When Al₂BAs₃(100) surface (No. 44) (11.2 Å thick) is calculated with LDA, the ionization energy is 5.2 eV.
When WRuO₄ (No. 65) is calculated with SevenNet-l3i5 (machine-learned potential) (remark: doubtful: it relaxed to a cell whose proportions differ from the given one's by over 8%), the volume is 12 Å³ per atom.
When Ti substituting for Cr in β-Cr2N (P-31m) (1 in 18) is calculated with OFR2 (remark: doubtful: it includes the strain energy of another functional's geometry), the substitution energy is -1.7 eV.
When Au at the Ru position in ScHfRuNi (No. 216) (sublattice concentration 1/8) is calculated with MACE-MPA-0 (machine-learned potential), the substitution energy is 0.4 eV.
When B at the C position (next to 6 Ti) in Ti₃TaC₂ (No. 166) (sublattice concentration 1/8) is calculated with HSE06, the substitution energy is 1.1 eV.
We ran r2SCAN on Mn₂Fe(001) surface (No. 15) (9.8 Å thick) and found that its computed band gap is 0.0 eV.
When Br at the Se position in HfZr₂S₄Se₂ (No. 164) (sublattice concentration 1/8) is calculated with r2SCAN+rVV10 (remark: doubtful), the net spin moment of the cell is 0.162 μB and the largest spin moment on one atom is 0.024 μB.
We ran r2SCAN on Rh₆In₃B₂Sn₂ (No. 189) and found that its lattice constant a is 6.564 Å and its lattice constant c is 5.622 Å.
When InSiTe₃ (No. 162) is calculated with r2SCAN+D3(BJ), the lattice constant a is 7.075 Å and the lattice constant c is 7.210 Å.
When Li at the Bi position in bismuth oxytelluride (Bi₂O₂Te) (No. 139) (sublattice concentration 1/10) is calculated with PBEsol, the lattice constant a is 3.904 Å, the lattice constant c is 13.16 Å, the mean distance from the doped site to its 4 nearest neighbours is 2.064 Å and the change in volume per atom is 0.945 %.
We ran PBEsol on the (010) surface of Ga2PAs (P21/m) (17.6 Å film) and found that its surface energy is 0.8 J/m².
We ran r2SCAN on the (010) surface of TiIr2 (Cmmm) (11.8 Å film) and found that its surface energy is 3.1 J/m².
When YNbAsO (P4/nmm) is calculated with PBEsol+DMFT, the computed band gap is 0.0 eV.
We ran HSE12s+SOC on NbMoO₄(100) surface (No. 119) (4.0 Å thick) and found that its work function is 4.2 eV.
We ran PBEsol on YScCS (P63mc) and found that its lowest optical phonon at the zone centre (negative if imaginary) is 83.12 cm⁻¹.
When a neutral missing Fe atom in FeCoAl₂ (No. 123) (biaxial ε_∥ = +2.25% on (001), 32 atoms/cell) is calculated with PBEsol, the mean outward shift of the defect site's first shell of neighbours is 0.013 Å and the largest shift of a host atom is 0.086 Å.
We ran evGW0@r2SCAN on SrHgAs₂O₇ (No. 2) and found that its computed widest gap near the Fermi level is 3.864 eV and its computed gap between filled and empty levels is 3.864 eV.
We ran vdW-DF3-opt1 on Zr₈Cu (No. 139) (remark: doubtful: it includes the strain energy of another functional's geometry) and found that its formation energy is 0.0 eV per atom.
We ran r2SCAN on a two-dimensional crystal of Ta₂NbMo₂S₁₀ (No. 8) (2 monolayers) and found that its density of states within about 0.2 eV of the Fermi level is 0.369 states/eV per atom.
When HgInPSe(112̄0) surface (No. 160) (8.4 Å thick) is calculated with PBEsol, the ionization energy is 5.4 eV.
When Zn₃S₂Se(110) surface (No. 36) (3.8 Å thick) is calculated with vdW-DF2, the electron affinity is 3.8 eV.
When InAl₃P₂As₂(010) surface (No. 8) (6.0 Å thick) is calculated with r2SCAN, the ionization energy is 5.6 eV.
When CaCo₂As₂(101) surface (No. 139) (11.0 Å thick) is calculated with PET-OMat-S (machine-learned potential), the surface energy is 0.9 J/m².
We ran r2SCAN on Hg at the Na position (6-fold site) in Na₂ZnGe₂S₆ (No. 9) (sublattice concentration 1/8) and found that its net spin moment of the cell is 1 μB and its largest spin moment on one atom is 0.321 μB.
We ran r2SCAN on a (001) surface slab of MgHf₄N₅ (~9 Å slab cut parallel to {100} of the cubic parent structure, with Zn occupying the outermost Mg sites) and found that its work function is 1.8 eV.
We ran SCAN+rVV10 on Pd8As2P (C2/m) and found that its density of states within about 0.4 eV of the Fermi level is 0.332 states/eV per atom.
We ran HSE06 on Pd at the Bi position in bismuth oxyselenide (Bi₂O₂Se) (No. 139) (sublattice concentration 1/10) and found that its computed widest gap near the Fermi level is 1.657 eV and its computed gap between filled and empty levels is 0.000 eV.
We ran PBEsol on the (111) surface of WIr3 (Pm-3m) (4.5 Å film) and found that its surface energy is 2.7 J/m².
When RhCoP(101) surface (No. 129) (9.0 Å thick) is calculated with PBEsol, the surface energy is 2.3 J/m².
When Se at the O position (2-fold site) in monoclinic zinc tungsten oxide (sublattice concentration 1/16) is calculated with WC (remark: doubtful: it includes the strain energy of another functional's geometry), the substitution energy is 5.0 eV.
We ran PET-OMat-S (machine-learned potential) on Ag at the Ti position in Ti₃InN (No. 166) (sublattice concentration 1/21) and found that its substitution energy is 2.1 eV.
We ran HSE06 on S at the N position (next to 3 Mo and 2 Zr) in ZrMoN₂ (No. 187) (sublattice concentration 1/16) and found that its substitution energy is 0.7 eV.